BaMgS2 (Pnma), (100)-oriented surface, 7.1 Å film / DFT-HSE06 / mean distance to the nearest neighbour 2.557 Å / distance between the film's outermost nuclei 8.238 Å / shortest distance between two atoms 2.308 Å
YbPtGe (Pnma), (001)-oriented surface, 11.2 Å film / DFT-r2SCAN / mean distance to the nearest neighbour 2.657 Å / distance between the film's outermost nuclei 10.21 Å / shortest distance between two atoms 2.458 Å
CaBiO3 (P21/c), (010) surface, 6.0 Å film / DFT-HSE06 / mean distance to the nearest neighbour 2.100 Å / distance between the film's outermost nuclei 5.158 Å / shortest distance between two atoms 1.990 Å
3R-CaGe2, (11-20)-oriented surface, 9.9 Å film / DFT-r2SCAN / mean distance to the nearest neighbour 2.657 Å / distance between the film's outermost nuclei 8.014 Å / shortest distance between two atoms 2.420 Å
RuRh3 (Pm-3m), (111) surface, 8.7 Å film / DFT-r2SCAN / mean distance to the nearest neighbour 2.619 Å / distance between the film's outermost nuclei 6.466 Å / shortest distance between two atoms 2.587 Å
MgY2Ag, (110) film, about 10 Å thick, with Cd for the outermost Ag / DFT-PBEsol / mean distance to the nearest neighbour 3.097 Å / height between the outermost atoms 8.048 Å / distance from a replaced site to the nearest atom of the rest of the film 3.135 Å
RuSe2 (C2/m), 2D slab, 2 layers / HSE06+D3 / mean distance to the nearest neighbour 2.390 Å / height between the outermost atoms 9.331 Å / mean spacing of the layers 6.032 Å
ThPtIn (P-62m), (10-10)-oriented surface, 19.5 Å film / DFT-r2SCAN / mean distance to the nearest neighbour 2.896 Å / distance between the film's outermost nuclei 18.16 Å / shortest distance between two atoms 2.758 Å
FeCoNi3 (Cmcm), (001) surface, 3.5 Å film / DFT-r2SCAN / mean distance to the nearest neighbour 2.381 Å / distance between the film's outermost nuclei 1.869 Å / shortest distance between two atoms 2.372 Å
CoNiZnGe (F-43m), (110) surface, 4.0 Å film / DFT-r2SCAN / mean distance to the nearest neighbour 2.456 Å / distance between the film's outermost nuclei 2.523 Å / shortest distance between two atoms 2.412 Å
TiAuAl (F-43m), (110) surface, 8.5 Å film / DFT-r2SCAN / mean distance to the nearest neighbour 2.564 Å / distance between the film's outermost nuclei 6.411 Å / shortest distance between two atoms 2.520 Å
Ta2WMoO11 (R3m), 2D slab, 2 layers / r2SCAN+rVV10 / mean distance to the nearest neighbour 1.806 Å / height between the outermost atoms 17.44 Å / mean spacing of the layers 8.306 Å
UAs2 (P4/nmm), (100)-oriented surface, 5.9 Å film / DFT-PBEsol / mean distance to the nearest neighbour 2.746 Å / distance between the film's outermost nuclei 3.835 Å / shortest distance between two atoms 2.738 Å
LaSc2Ga4 (Immm), (100) surface, 6.1 Å film / DFT-r2SCAN / mean distance to the nearest neighbour 2.671 Å / distance between the film's outermost nuclei 4.257 Å / shortest distance between two atoms 2.380 Å
ScHf5C6, (010) slab, about 10 Å thick ({110} on the underlying cubic axes), with Ta for the outermost Hf / DFT-PBEsol / mean distance to the nearest neighbour 2.197 Å / height between the outermost atoms 8.092 Å / distance from a replaced site to the nearest atom of the rest of the film 2.083 Å
CaLaCuGa (F-43m), (110)-oriented surface, 12.8 Å film / DFT-r2SCAN / mean distance to the nearest neighbour 3.014 Å / distance between the film's outermost nuclei 10.59 Å / shortest distance between two atoms 2.876 Å
Au5Cu3 (P4/mmm), (110)-oriented surface, 4.0 Å film / DFT-r2SCAN / mean distance to the nearest neighbour 2.606 Å / distance between the film's outermost nuclei 2.113 Å / shortest distance between two atoms 2.601 Å
Ti3MoGa2 (P4/mmm), (110)-oriented surface, 6.8 Å film / DFT-r2SCAN / mean distance to the nearest neighbour 2.683 Å / distance between the film's outermost nuclei 4.842 Å / shortest distance between two atoms 2.616 Å
CaPt2AlGe (P4/nmm), (100) surface, 4.1 Å film / DFT-r2SCAN / mean distance to the nearest neighbour 2.520 Å / distance between the film's outermost nuclei 2.770 Å / shortest distance between two atoms 2.423 Å
La5SnTe4 (I4/m), (100)-oriented surface, 10.2 Å film / DFT-r2SCAN / mean distance to the nearest neighbour 3.149 Å / distance between the film's outermost nuclei 9.513 Å / shortest distance between two atoms 3.070 Å
Hf5NbRh4 (P4/mmm), (110)-oriented surface, 9.3 Å film / DFT-r2SCAN / mean distance to the nearest neighbour 2.716 Å / distance between the film's outermost nuclei 7.086 Å / shortest distance between two atoms 2.612 Å
MnNi5 (Cmmm), (010)-oriented surface, 10.5 Å film / DFT-PBEsol / mean distance to the nearest neighbour 2.424 Å / distance between the film's outermost nuclei 8.591 Å / shortest distance between two atoms 2.404 Å
SnGe3Se3Te (Cm), (010) surface, 6.1 Å film / DFT-r2SCAN / mean distance to the nearest neighbour 2.540 Å / distance between the film's outermost nuclei 4.219 Å / shortest distance between two atoms 2.296 Å
TmAuSn (F-43m), (110) surface, 4.7 Å film / DFT-PBEsol / mean distance to the nearest neighbour 2.806 Å / distance between the film's outermost nuclei 2.577 Å / shortest distance between two atoms 2.805 Å